DFT results

diamond cubic Si (Fd-3m), vacancy of Si next to interstitial Cl, net spin 0 μB at charge +1 and 1 μB at charge 0; DFT (r2SCAN) (remark: may be a broken-symmetry spin state; other motions may carry the capture; such barriers missed their lab check, and real ones can be far lower); ΔE_b for e⁻ capture (Marcus), initial charge state +1: 0.11 eV
wurtzite gallium(III) nitride (P6_3mc), V(Ga) center, net spin 2 μB at charge -1 and 1 μB at charge -2; HISS (remark: such barriers missed their lab check, and real ones can be far lower); ΔE_b for e⁻ capture (Marcus), initial charge state -1: 0.41 eV; Marcus-theory energy barrier to hole capture, initial charge -2: 0.84 eV
β-silicon nitride (P6_3/m), Sb(N) center, on the N site with 3 Si neighbours at a mean 1.74 Å, net spin 1 μB at charge +1 and 0 μB at charge 0; DFT (r2SCAN) (remark: it has rearranged away from the named sites; one charge is never the lowest (negative U); such barriers missed their lab check, and real ones can be far lower); ΔE_b for e⁻ capture (Marcus), initial charge state +1: 1.48 eV; Marcus-theory energy barrier to hole capture, initial charge 0: 0.00 eV
β-Ga2O3 (C2/m), Mg on Ga's site, on the Ga site with 6 O neighbours at a mean 2.00 Å, net spin 1 μB at charge 0 and 0 μB at charge -1; HISS (remark: the host also self-traps holes; this level is far from its measurements; such barriers missed their lab check, and real ones can be far lower); Marcus-theory energy barrier to hole capture, initial charge -1: 0.00 eV
monoclinic hafnia (P2_1/c), Rh(Hf) center, net spin 2 μB at charge +1 and 1 μB at charge 0; DD-r2SCAN (remark: the spin is unsure; the carrier changes its orbital on the way; the host also self-traps holes; such barriers missed their lab check, and real ones can be far lower); Marcus-theory energy barrier to hole capture, initial charge 0: 0.05 eV
bixbyite indium(III) oxide, H(i)-V(O), net spin 1 μB at charge +2 and 0 μB at charge +1, in a metastable form at charge +2; hybrid DFT (HSE06) (remark: one charge is never the lowest (negative U); the pair isn't bound at some charges; one vibration describes it poorly; the host also self-traps holes; from an extrapolated curve; such barriers missed their lab check, and real ones can be far lower); Marcus-theory energy barrier to hole capture, initial charge +1: 0.02 eV
4H-silicon carbide, Cr(Si) center, on the quasi-cubic site of Si, net spin 2 μB at charge 0 and 3 μB at charge -1; DD-r2SCAN (remark: such barriers missed their lab check, and real ones can be far lower); ΔE_b for e⁻ capture (Marcus), initial charge state 0: 0.22 eV
α-quartz silicon dioxide (P3_221), Si(i) center, net spin 0 μB at charge +2 and 1 μB at charge +1, in a metastable form at charge +1; HISS (remark: other motions may carry the capture; one vibration describes it poorly; such barriers missed their lab check, and real ones can be far lower); Marcus-theory energy barrier to hole capture, initial charge +1: 2.10 eV
α-Al2O3 (R-3c), interstitial C, net spin 1 μB at charge +3 and 0 μB at charge +2; DD-r2SCAN (remark: the same atoms are lower as another defect; such barriers missed their lab check, and real ones can be far lower); ΔE_b for e⁻ capture (Marcus), initial charge state +3: 1.29 eV; classical h⁺ capture barrier (CCD curve crossing, q_initial = +2): 0.13 eV; Marcus-theory energy barrier to hole capture, initial charge +2: 0.05 eV